compound	system	theory	remark	N↑ − N↓ in the atom's Voronoi cell [electrons]
ferroelectric orthorhombic HfO2	Ta-La pair (Ta_Hf–La_Hf), charge -3, spin 1/2, about C1 symmetry, nucleus: Hf with 7 O at 2.05 to 2.20 Å, 3.44 Å from the atom with the most spin	PBEsol on HSE06 geometries	the electron may be partly the host's own	0.010